Computed values

HSE06 ΔSCF on r2SCAN+rVV10 geometries predicts that a surface Hf atom (bonded to 4 O, and to O of the adsorbate; 0.9 Å below the adsorbate-free surface's top heavy atom) beside intact adsorbed H2O2 on clean m-HfO2(001) (coverage = 0.95/nm2) (remark: its lab check passed, but had no case like this; the surface is metastable, as it has a lower form; its calibration, in a metal, may not carry over; at best metastable, as a reacted form is lower; a bond of the surface opens; less sure for a transition metal in a compound) has a core-level Hf 4f7/2 binding energy (from the vacuum level of the adsorbate-free surface, calibrated to one measured line) of 22.36 eV.